At the SevenNet-0 (machine-learned potential) level, NbRu2Al (space group Fm-3m) (+1% uniaxial strain along [111]) shows a total energy per atom referenced to zero strain of 0.031 meV per atom and a uniaxial stress (tension positive) of 0.302 GPa.

According to SG4, In2Ga3As4Sb (space group R3m) (+1% biaxial strain in the (0001) plane) has a total energy per atom referenced to zero strain of 1.797 meV per atom and an avg. in-plane stress (+ = tension) of 1.154 GPa.

According to TPSS, cadmoselite (CdSe) (biaxially strained by -1% in the (10-10) plane) has a total energy per atom referenced to zero strain of 1.245 meV per atom and an avg. in-plane stress (+ = tension) of -0.629 GPa.

At the r²SCAN level, MgZn4Se2Te3 (space group R3m) (-1% uniaxial strain along [1-100]) shows a total energy per atom referenced to zero strain of 0.537 meV per atom and a uniaxial stress (tension positive) of -0.635 GPa.

At the PET-OMAD-S (machine-learned potential) level, PbSnGe<sub>3</sub>Si<sub>3</sub> (space group Pm) (+2% biaxial strain parallel to (001), zero out-of-plane strain) shows a total energy per atom referenced to zero strain of 8.352 meV per atom and an avg. in-plane stress (+ = tension) of 2.596 GPa.

At the MACE-MPA-0 (machine-learned potential) level, In<sub>4</sub>SbPBi<sub>2</sub> (space group I-4) (biaxially strained by +1% in the (001) plane) shows a total energy per atom referenced to zero strain of 0.844 meV per atom and an avg. in-plane stress (+ = tension) of 0.390 GPa.

According to r²SCAN, InSbF<sub>6</sub> (space group C2/m) ([100]–[010] shear strain: +2.25%) (remark: doubtful: the cells may differ in a second way, such as a distortion that only some of them made, so their differences needn't come from the stated change) has a total energy per atom referenced to zero strain of -0.388 meV per atom.

According to BEEF-vdW, AgKCsSb (space group P2<sub>1</sub>/m) (-3.6% biaxial strain parallel to (001), zero out-of-plane strain) has a total energy per atom referenced to zero strain of 11.34 meV per atom and an avg. in-plane stress (+ = tension) of -1.324 GPa.

According to PET-OMat-S (machine-learned potential), WKCsO<sub>2</sub>F<sub>4</sub> (space group Cm) (biaxially strained by +1.5% in the (001) plane) (remark: doubtful: it relaxed to a cell whose proportions differ from the given one's by over 8%) has a total energy per atom referenced to zero strain of 1.383 meV per atom and an avg. in-plane stress (+ = tension) of 0.402 GPa.

At the MS1 level, BiSb<sub>3</sub>O<sub>8</sub> (space group C2) (biaxially strained by +2% in the (001) plane) shows a total energy per atom referenced to zero strain of 6.794 meV per atom and an avg. in-plane stress (+ = tension) of 4.243 GPa.

According to MACE-MPA-0+D3(BJ) (machine-learned potential), PdF4 (space group Fdd2) (+1.6% biaxial strain in the (001) plane) has a total energy per atom referenced to zero strain of 1.665 meV per atom and an avg. in-plane stress (+ = tension) of 1.236 GPa.

According to PBEsol, ordered Mg<sub>0.5</sub>Cd<sub>0.5</sub>S (space group P3m1) (uniaxially strained by -3% along [1-100], zero transverse strain) has a total energy per atom referenced to zero strain of 5.802 meV per atom and a uniaxial stress (tension positive) of -2.557 GPa.

According to PBEsol+D3, Mg3CdO4 (space group Pmmm) (+1.5% uniaxial strain along [100], other dimensions held) has a total energy per atom referenced to zero strain of 1.959 meV per atom and a uniaxial stress (tension positive) of 4.061 GPa.

At the PBEsol level, Ti3InN (space group Pm-3m) (+2% biaxial strain in the (001) plane, other dimensions held) shows a total energy per atom referenced to zero strain of 11.14 meV per atom and an avg. in-plane stress (+ = tension) of 6.142 GPa.

At the r²SCAN-L level, SnCdMgS<sub>3</sub> (space group P3m1) (biaxially strained by +0.5% in the (11-20) plane) shows a total energy per atom referenced to zero strain of 0.289 meV per atom and an avg. in-plane stress (+ = tension) of 0.584 GPa.

At the LDA level, Mg3BN3 (space group P4/mmm) (+3% biaxial strain in the (001) plane) shows a total energy per atom referenced to zero strain of 16.27 meV per atom and an avg. in-plane stress (+ = tension) of 7.771 GPa.